Crystal & Space group & System & Theory & Remark & E$_{vac}$ − E$_{CBM}$ [eV] \\
\hline
Ag2AuGaF6 & C2/m & (010) surface, 4.3 Å film & HSE06 & - & 3.83 \\
Bi3InSb2Te9 & - & neutral Te vacancy (site 7 of 9) in a sheet, 30-atom cell & r²SCAN+rVV10 & - & 4.49 \\
sodium mercury tin selenide Na$_2$HgSnSe$_4$ & I$\bar{4}$ & (100) surface plane, 16.8 Å thick film & AM05 & - & 4.10 \\
MgMnF4 & C2/c & (110) surface, 9.2 Å film & WC & - & 2.44 \\
CeTi2O6 & P-31m & (10-11) surface, 13.0 Å film & PBEsol & - & 5.41 \\
WMoVSe6 & Cm & sheet, 2 layers & r²SCAN+D3(BJ) & - & 5.22 \\
Li2RuSnO6 & Pnn2 & (100) surface, 4.9 Å film & r²SCAN & - & 5.40 \\
Sb$_2$SeTe$_2$ & - & 2D form & PBEsol & - & 4.58 \\
Cs$_2$CdAsH & P2$_1$/m & (010) surface plane, 6.7 Å thick film & LDA & - & 1.86 \\
Ge$_4$S$_2$SeTe & R3m & (11$\bar{2}$0) surface plane, 9.8 Å thick film & HSE06 & - & 3.91 \\
LiCN$_4$H$_2$O & P$\bar{1}$ & 2D form, 2-layer stack & mBEEF & - & 1.60 \\
cesium ruthenium oxide Cs$_4$RuO$_4$ & I4/m & (001) surface plane, 8.8 Å thick film & HSE06 & not the ground state & 1.09 \\